Calculated properties

Compound  Space group  Case  measured  Theory  Remark  Result
Ag₂HgSnS₃Te  Cm, #8  -  -  PBEsol  without LO-TO splitting  ω_max(Γ) 321 1/cm
CuNiP  F4̄3m, #216  -  -  r2SCAN  -  density of states within about 0.2 eV of the Fermi energy 0.549 states/eV per atom; mean Fermi velocity ⟨v_F⟩ 6.746 10⁵ m/s; free-carrier plasma energy averaged over all directions 7.400 eV; bulk resistivity × MFP, directional mean 6.279 10⁻¹⁶ Ω m²
Li₂CdSn  F4̄3m, #216  -  -  PBEsol  -  bulk modulus B_0 43 GPa
ScWN3  P21/m  -  -  r2SCAN  -  average Sc-site bond length (6 nearest neighbors) 2.230 Å
Pb₃CdSe₂Te₂  R3m, #160  -  -  B3LYP  -  calculated band gap 1.3 eV
Ti₃Ir  Cmcm, #63  -  -  vdW-DF  -  heat of formation -0.6 eV/atom
HfS (hafnium monosulfide)  I4₁md, #109  biaxially strained by -1% in the (001) plane  -  r2SCAN  -  mean atomic volume 17 Å³/atom
CdP2  I4122  -  -  PBEsol  -  bulk modulus B_0 55 GPa
Zn₄SnGeO₈  C2/m, #12  -  -  HSE06  -  average nearest-neighbor distance around Ge (CN = 4) 1.772 Å; average nearest-neighbor distance around Sn (CN = 4) 1.957 Å
HfTiCu  I4mm  +3% uniaxial strain along [100]  -  mBEEF  -  mean atomic volume 17 Å³/atom
MgAg2SnS4  P-42m  -  -  r2SCAN  -  heat of formation -0.7 eV/atom
CdS (cadmium monosulfide)  P3₁21, #152  -  CdS (P63mc): band gap 2.4 eV (bulk)  B3LYP  doubtful: the cell's symmetry or starting geometry may have kept it from a lower structure  calculated band gap 1.9 eV